Computed values

Formula & Space group & Functional & States at the Fermi level per eV per atom of its element (Ca 3d) & States at the Fermi level per eV per atom of its element (Pd 4d) & States at the Fermi level per eV per atom of its element (Ge 4s) & States at the Fermi level per eV per atom of its element (Ge 4p) \\
\hline
CaMgPdGe$_2$ & I-4m2, no. 119 & DFT (r2SCAN) & 0.20 & 0.24 & 0.027 & 0.35 \\